Calculated properties

Within hybrid DFT (HSE06), Mo_V in VSe in Cmcm (1-in-16 replacement) (remark: doubtful: it includes the strain energy of another functional's geometry) is found to have an energy of substitution of 3.19 eV.
Within PBEsol+D3(BJ), O_N (site 7 of 8) in InGa7N8 in Pm (1-in-16 replacement) (remark: doubtful: it includes the strain energy of another functional's geometry) is found to have an energy of substitution of -0.51 eV.
Au substituting for Pd in La2Pd2O5 in P42/m (1 in 8) was studied in PET-OMat-S (machine-learned potential), where its energy of substitution equals 1.33 eV.
Within BEEF-vdW, Cd_Cu in Cu2SnTe3 in Cm (1-in-10 replacement) (remark: doubtful: it includes the strain energy of another functional's geometry) is found to have an energy of substitution of -0.23 eV.